First-principles data

rev-vdW-DF2 run on reaction Ti(CH3CH(CH3)O)4* → Ti(CH3CH(CH3)O)3(CH3C(CH3)O)* + H* on Si-terminated C54-TiSi2(111) precovered with 4.4 I per nm², simulation cell of 1.82 nm² in the surface plane (remark: this method missed its lab check on clean surfaces' barriers) finished: reaction barrier measured from the adsorbed reactant = 1.26 eV, transition-state energy relative to the gas-phase reactant = 0.49 eV
G0W0@ωB97X-D3(BJ)//ωB97X-D3(BJ) run on gaseous VO2F, name: fluorodioxovanadium (remark: not checked against measurements) finished: electron binding energy of occupied level 1, numbered downward from the highest with degenerate levels taken together = 12.0 eV, electron binding energy of occupied level 2, numbered downward from the highest with degenerate levels taken together = 13.1 eV, electron binding energy of occupied level 3, numbered downward from the highest with degenerate levels taken together = 13.4 eV, electron binding energy of occupied level 4, numbered downward from the highest with degenerate levels taken together = 13.9 eV, electron binding energy of occupied level 5, numbered downward from the highest with degenerate levels taken together = 14.3 eV, electron binding energy of occupied level 6, numbered downward from the highest with degenerate levels taken together = 14.8 eV
HSE06+D3(BJ) run on O monovacancy near the interface of SnO(001) capped with amorphous Al2O3, 7.6 Å into the SnO from interface 2, at a site bonded to 4 Sn, Fermi level at the VBM of SnO, against O2 molecules (remark: one site in one model; not converged with the cell's size; not checked against measurements) finished: E_f (q = +2) = 4.41 eV
harmonic transition-state theory on RPBE//rev-vdW-DF2 run on reaction MoCp2Cl2* → MoCpCl2* + (Cp)* on Mo(110) precovered with 9.1 CO per nm², simulation cell of 1.75 nm² in the surface plane (remark: an adsorbed state may be short-lived; the barrier may be far too high, as the path may not begin at the reactant's lowest pose; no saddle, and the path may rise further; may be too fast, as any rise to the separated fragments isn't counted; the reactant is unbound in this method, so this means little) finished: log10(k_1/s⁻¹), forward step, T = 200 °C = 7.4, log10(k_1/s⁻¹), forward step, T = 300 °C = 8.6, log10(k_1/s⁻¹), forward step, T = 400 °C = 9.5
harmonic transition-state theory on RPBE//rev-vdW-DF2 run on HCOOH(ads) → HCOO(ads) + H(ads) on Ru(0001) with 1.3 nm⁻² of preadsorbed 1,5-cyclooctadiene, 1.59 nm² cell, cod: 1,5-cyclooctadiene (remark: any barrier to entering the layer is left out) finished: log10 of the reactive uptake coefficient at 300 °C, excluding site blocking by the layer = -4.4
rev-vdW-DF2 run on reaction Ir(MeCp)(chd)* → Ir(cyclo[C(CH2)CHCHCHCH])(chd)* + H* on Ir(100), chd: 1,3-cyclohexadiene finished: stretched C-H bond length in the TS geometry (bond breaking) = 1.37 Å, transition-state imaginary-mode wavenumber with immobile slab atoms, sign dropped = 413 cm-1, net Bader charge of the adsorbate at the transition state = 0.18 e, ΔE_ZPE‡ for the forward reaction = -0.15 eV
LAK on r²SCAN geometries run on amorphous oxide with a metal composition of In:Ga:Zn = 2:3:1, O atom (bonded to 1 In and 2 Ga at 1.85 to 2.13 Å), quenched, defect-free, sample ID 8 (remark: such values missed their lab check; a learned potential made the glass) finished: electric quadrupole coupling constant C_Q of the O-17 nucleus = 4.87 MHz
PBE0-D3(BJ) on r²SCAN+rVV10 geometries run on hydrogenated a-SiC containing 42 atom % H (Si40C44H60 supercell), reaction Si-Si + CH3OH → Si-OCH3 + H-Si of one molecule with one Si-Si bond, for the bond with the lowest-lying transition state identified (remark: barely checked against measurements; the glass is a bond-switching model; probably about 0.2 eV too low, to judge by coupled cluster on molecules) finished: energy barrier relative to the most stable pre-reaction complex at the bond = 1.75 eV
DFT-HSE06 run on monoclinic hafnium(IV) oxide, complex formed by substitutional W on the Hf site and substitutional Ba on the Hf site, charge -2, spin 1, about C1 symmetry, nucleus: Hf with 7 O at 1.93 to 2.48 Å, 3.53 Å from the atom with the most spin (remark: hardly checked against measurements for such a metal; the isotropic part lacks core polarization) finished: ¹⁷⁷Hf A-tensor eigenvalue of smallest magnitude = 5.04 MHz, principal component of A(¹⁷⁷Hf) with the second-largest magnitude = 5.87 MHz, largest-magnitude principal value of the ¹⁷⁷Hf hyperfine tensor = 6.79 MHz
HSE06 on r²SCAN geometries run on clean Ge(100)-p(2×2) buckled-dimer surface after addition of 3.1 O atoms per nm², recoil ejection of O from the surface, O atom 0.13 Å below the topmost atom, with 2 O-Ge bonds to the surface, recoil along the outward surface normal, 1.28 nm² cell, 0 K (remark: the same calculation in r2SCAN missed its lab check on differences between elements' cohesive energies) finished: energy to remove a neutral O atom to infinity without relaxation = 6.66 eV
DFT-PBEsol run on diffusion of the interstitial H along the Σ11 (113)[1-10] symmetric tilt grain boundary in fluorite CoSi2 (remark: not checked against measurements) finished: [1-10] migration barrier = 0.74 eV, [33-2] migration barrier = 0.89 eV, lowest-direction migration energy relative to bulk = 0.44 eV, migration barrier in the easiest direction minus the bulk's, plus the segregation energy = -0.02 eV
transition-state theory with Eckart tunneling on PBE0-D3(BJ)//ωB97X-D3(BJ) run on abstraction reaction SiCl(CH3)3 + CF3 → SiCl(CH2)(CH3)2 + CHF3 in the gas phase finished: log10 of the high-pressure-limit rate constant (cm³ molecule⁻¹ s⁻¹) at 100 °C = -17.0, log10 of the high-pressure-limit rate constant (cm³ molecule⁻¹ s⁻¹) at 200 °C = -16.5, log10 of the high-pressure-limit rate constant (cm³ molecule⁻¹ s⁻¹) at 300 °C = -16.1, log10 of the high-pressure-limit rate constant (cm³ molecule⁻¹ s⁻¹) at 400 °C = -15.7
LAK on r²SCAN geometries run on amorphous oxide with a metal composition of In:Ga:Zn = 3:2:1, Ga atom (bonded to 4 O; 2.94 Å from the defect) at an O vacancy (charge +2; the missing O was bonded to 1 In and 2 Ga; nearest metals Ga at 1.7 Å, In at 2.4 Å, Ga at 2.9 Å, Ga at 3.0 Å and In at 3.4 Å) (remark: such values missed their lab check; a learned potential made the glass; includes a lasting rearrangement of the glass; the sign means little, as η is near 1) finished: nuclear quadrupole coupling constant C_Q of ⁷¹Ga = -12.8 MHz
DFT-r2SCAN run on TaN(111) (B1, N-terminated)/Ir(111) (A1) heterojunction, from bottom to top, interface supercell of 3:4 surface cells, strain no more than 0.5%, close-packed rows 30° off those of the crystal before (remark: an idealized interface; a layer is distorted or partly rebuilt) finished: interlayer spacing (between the lower TaN and the upper Ir) = 2.73 Å, minimum N–Ir separation between the underlying TaN and the overlying Ir = 3.36 Å, minimum Ta–Ir separation between the underlying TaN and the overlying Ir = 2.48 Å
RPBE//r²SCAN+rVV10 run on β-Si3N4(0001) with 6.0 NH2 and 6.0 NH per nm², etch step (*N)2(*NH)Si(CF3) + HF(g) → (*N)2(*NH)SiF + CHF3(g) (HF replacing CF3), 1.50 nm² cell (remark: r2SCAN+rVV10 missed its lab check on barriers; a higher saddle may lie on the way; a lower path may exist) finished: activation energy from the adsorbed state = 2.24 eV, energy of the transition state with respect to the infinitely separated reactants = 1.91 eV, reverse barrier from the adsorbed products = 3.95 eV
RPBE-D3//r²SCAN+rVV10 run on CH4/a-Al2O3, clean amorphous surface, molecular adsorption, coverage 0.90 nm⁻² (remark: not checked against measurements; one small patch, and a learned potential made the glass) finished: electronic adsorption energy ΔE_ads, exothermic negative = -0.22 eV
LAK on r²SCAN geometries run on amorphous oxide with a metal composition of In:Ga:Zn = 1:3:6, Zn atom (bonded to 4 O; 2.63 Å from the defect) at interstitial H (charge -1; as H on metal; nearest metals Zn at 1.6 Å, In at 2.2 Å, Zn at 2.6 Å, Ga at 2.7 Å and Ga at 3.1 Å) (remark: such values missed their lab check; a learned potential made the glass; usually not the lowest form at this charge; includes a lasting rearrangement of the glass) finished: ⁶⁷Zn quadrupolar coupling constant C_Q = -24.2 MHz
LAK with a full core hole on r²SCAN geometries run on amorphous indium zinc oxide with an atomic In:Zn ratio of 2:1, O atom (neighbours Zn at 1.97 Å (which has 4 O), In at 2.20 Å (5 O), In at 2.27 Å (7 O), In at 2.37 Å (6 O); 2.76 Å from the defect) at an O vacancy (charge +2; the missing O was bonded to 3 In; nearest metals In at 2.1 Å, In at 2.6 Å, In at 3.4 Å, In at 3.5 Å and In at 3.5 Å) (remark: such values missed their lab check; a learned potential made the glass) finished: O K-edge absorption onset shift relative to the same atom without the defect = -0.41 eV, O K-edge absorption centroid shift relative to the same atom without the defect = -0.11 eV
rev-vdW-DF2 run on α-cristobalite SiO2(101) with 4.9 single silanols per nm², band of the Mo-N stretch of NH2 bonded to Mo (mixed with the motion of the slab's own bonds; one mode per cell) at the reacting site after the step O-MoOCl3* + NH3 → O-MoOCl2(NH2)* + HCl (earlier: MoOCl4 binds at O-H and loses Cl as HCl), 1.6 nm² cell (remark: the product may have lower forms) finished: ⟨d⟩ of the stretching bonds = 1.911 Å
DFT-r2SCAN run on amorphous Ga-Zn oxide (Ga:Zn = 1:1), O atom (neighbours Ga at 1.81 Å (which has 5 O), Ga at 1.84 Å (4 O), Zn at 2.06 Å (4 O)), defect-free, quenched sample 3 (remark: not checked against measurements; a learned potential made the glass) finished: O 1s XPS binding energy shift (initial-state approximation) referenced to the mean of all O sites in the defect-free film = -0.57 eV
DD-PBE0 on HSE06 geometries run on wurtzite gallium mononitride (P63mc), complex formed by substitutional Ge on the Ga site and substitutional Cd on the Ga site, charge +1, spin 1/2, about C1 symmetry, nucleus: Ga with 4 N at 1.92 to 1.97 Å, 1.94 Å from the atom with the most spin (remark: the isotropic part lacks core polarization) finished: gallium-69 contact hyperfine constant = -84.6 MHz, anisotropic part (A∥ − a_iso)/2 of the ⁶⁹Ga hyperfine interaction = 1.59 MHz
DFT-r2SCAN run on O vacancy with 2 N in place of 2 O beside it near the interface of amorphous ZrO2 on amorphous Al2O3, a-Al2O3 side of interface 1, d = 0.1 Å (remark: one site in one model; a metastable level in HSE06; involves a charge at which two N have bonded as N2 or its anion; a nearby site is lower; a lower state of another sort isn't counted; the defect moves or rebonds away from this site; includes a wider rearrangement of the stack; the same calculation in HSE06 missed its lab check) finished: E(+2/+1) − E_V, with E_V of amorphous ZrO2 = 2.89 eV
rev-vdW-DF2 run on bilayer of α-In2Se3-type In2Te3 (fourfold side down) sliding from AbBcA BaAcB to AbBcA CbBaC stacking, stacking listed bottom to top, anions in uppercase (remark: not checked against measurements; a layer's own planes slip at some shifts, so it may keep its form only by symmetry) finished: a (constrained to the monolayer lattice constant a_ML) = 4.347 Å
ωB97M-V//ωB97X-D3(BJ) run on gas-phase dissociative electron attachment e⁻ + Ti(OMe)4(AsH3) → Ti(OMe)4⁻ + AsH3 (remark: not checked against measurements) finished: thermochemical onset at 0 K = -0.38 eV